First-principles data

crystal & space group & method & result \\
\hline
Li2In5 & P4/mbm & r2SCAN & ε″ (interband, 3 eV) 3.6; ε″ (interband, 5 eV) 3.0 \\
hexagonal Ti$_{3}$C$_{2}$S & P6$_{3}$/mmc, no. 194 & r2SCAN & single-crystal elastic constant C11 405 GPa; single-crystal elastic constant C12 100 GPa; single-crystal elastic constant C13 116 GPa; single-crystal elastic constant C33 399 GPa; single-crystal elastic constant C44 168 GPa \\
Na3RhH4 & Cmcm & r2SCAN & energy offset between the first and second valence bands 0.00 eV \\
orthorhombic La$_{3}$Pt$_{2}$Zn$_{2}$Ge$_{4}$ & Immm, no. 71 & r2SCAN & real permittivity ε′ at 633 nm 8.8; optical dielectric constant (imaginary part, 633 nm) 16 \\